First-principles data

| Compound | Space group | Theory | Remark | ΔE relative to the Cm ordered structure (80% unlike pairs) [meV/atom] |
|---|---|---|---|---|
| monoclinic CoRu₅Nb₂Ta₂ | C2/m | HSE06 | doubtful: it includes the strain energy of another functional's geometry | 3.218 |